{"formula": "SnMoS2Se2", "sg": "P3m1", "case": "biaxially strained by +1.6% in the (0001) plane, cell otherwise fixed", "xc": "PBE+D3(BJ)", "D(E) averaged from about 0.2 eV below to about 0.2 eV above EF [states/eV per atom]": 0.217, "strain energy [meV atom⁻¹]": 5.347, "half-trace of the in-plane stress tensor (compression negative) [GPa]": 2.689}
{"formula": "ordered HgSe0.25Te0.75", "sg": "P-43m", "case": "uniaxial strain ∥ [111]: -3.6%", "xc": "PBE", "remark": "without LO-TO splitting", "top zone-centre optical mode [cm⁻¹]": 141}
{"formula": "ordered InP0.875As0.125", "sg": "R3", "case": "uniaxial strain ∥ [0001]: -1.2%", "xc": "PBEsol", "strain energy [meV atom⁻¹]": 1.061, "uniaxial stress (+ tensile, − compressive) [GPa]": -1.082}
{"formula": "BaSrSnPbO6", "sg": "Pmm2", "xc": "r2SCAN", "remark": "doubtful", "cell volume per atom [Å^3/atom]": 14.6}
{"formula": "Ca4AuMnO6", "sg": "Cmcm", "xc": "PBE+U", "magnetic moment per atom [Bohr magnetons per atom]": 0.33}
{"formula": "Sr2PbSnO6", "sg": "P4/mmm", "xc": "PBE", "remark": "doubtful: it includes the strain energy of another functional's geometry", "E_f [eV per atom]": -1.85}
{"formula": "Sr2ZrTiO6", "sg": "Pmm2", "xc": "WC", "CBM effective mass [m_0]": 1.79}
{"formula": "TiSiO4", "sg": "Cmmm", "case": "uniaxial strain ∥ [001]: +3%", "xc": "HSE06", "theoretical bandgap [eV]": 2.71}